Calculated properties

hydroxylated (0001) surface of wurtzite ZnO with 5.6 bridging OH groups per nm², C atom (in C4H10Ga; bonded to 2 H, C and Ga; one of 2 alike) of the adsorbed product of the step O-H* + GaEt3 → O-GaEt2* + C2H6, surface coverage 0.92 nm⁻² | HSE06 ΔSCF on r2SCAN+rVV10 geometries (remark: its lab check passed, but had no case like this; the slab has an unscreened polarization field; the slab's own field lowers the top's lines by roughly 0.2 eV against the substrate's; the product may have lower forms) | core-level C 1s binding energy (from the vacuum level of the adsorbate-free surface, calibrated to one measured line): 287.10 eV
hydroxylated (-111) surface of monoclinic HfO2 with 2.3 terminal and 2.3 bridging OH groups per nm², surface O atom (bonded to 3 Hf, and to Hf of the adsorbate; 1.3 Å below the adsorbate-free surface's top heavy atom) beside the adsorbed product of the step O-H* + Hf(OiPr)4 → O-Hf(OiPr)3* + iPrOH, surface coverage 0.76 nm⁻² | r2SCAN ΔSCF on r2SCAN+rVV10 geometries (remark: its lab check passed, but had no case like this; the product may have lower forms) | core-level O 1s binding energy (from the vacuum level of the adsorbate-free surface, calibrated to one measured line): 535.21 eV | core-level O 1s binding-energy shift (relative to the substrate's own line): 0.01 eV | initial-state part of the O 1s shift (relative to the substrate's own line): -0.09 eV | final-state (screening) part of the O 1s shift (relative to the substrate's own line): 0.10 eV
gaseous SnH3(OSiMe3), name: trihydrido(trimethylsiloxo)tin | binary-encounter-Bethe (BEB) theory on Hartree-Fock orbitals with an ωB97M-V threshold (remark: not checked against measurements) | peak total electron-impact ionization cross section: 17.8 Å² | electron energy at the peak of the ionization cross section: 72 eV
two-atom system of uncharged Ti and Tl in free space, most stable electronic state found, E = 0 for the dissociated atoms | scalar-relativistic ωB97M-V (remark: not checked against measurements; lacks spin-orbit coupling, which matters here) | interaction energy (1.6 Å apart): 17.78 eV | interaction energy (1.8 Å apart): 8.217 eV | interaction energy (2 Å apart): 3.414 eV | interaction energy (2.2 Å apart): 1.109 eV | interaction energy (2.4 Å apart): 0.027 eV
surface reaction Ti(NH)Cl* + H* ⟶ Ti(NH)* + HCl* on the N/Ti-terminated TiN(100) slab | harmonic transition-state theory on rev-vdW-DF2 (remark: this method missed its lab check on barriers; the saddle is only one stage's, and another may be higher; freeing the products takes more than this barrier; a lower minimum lies just before the saddle; DFT didn't follow the whole path; a reactant or product has no intact minimum) | log10 of the forward rate constant in s⁻¹ (200 °C, per site at unit coverages): -10.4 | log10 of the forward rate constant in s⁻¹ (300 °C, per site at unit coverages): -6.1 | log10 of the forward rate constant in s⁻¹ (400 °C, per site at unit coverages): -3.1
non-crystalline In–Ga–Zn oxide with [In]:[Ga]:[Zn] = 1:1:2, Zn atom (bonded to 4 O at 1.96 to 2.15 Å), quenched, defect-free, sample ID 2 | LAK on r2SCAN geometries (remark: such values missed their lab check; a learned potential made the glass) | quadrupole coupling C_Q of ⁶⁷Zn: 19.2 MHz
O-site N dopant in amorphous InGaZnO (In/Ga/Zn = 3/2/1), O site with bonds of 1.87 Å to Ga, 2.04 and 2.09 Å to Zn and 2.10 Å to In before substitution | HSE06 (relaxed in HSE06) (remark: a learned potential made the glass; not checked against measurements, and a related check on crystals missed; the RPA puts such levels lower in energy; one site in one model; includes a lasting rearrangement of the glass) | transition level below conduction band (+1/-1): 1.15 eV
the gas-phase ion-pair formation e⁻ + InCpMe2 → InMe2⁺ + Cp⁻ + e⁻ | B2GP-PLYP-D3(BJ)//ωB97X-D3(BJ) (remark: not checked against measurements) | thermochemical threshold energy at 0 K: 6.65 eV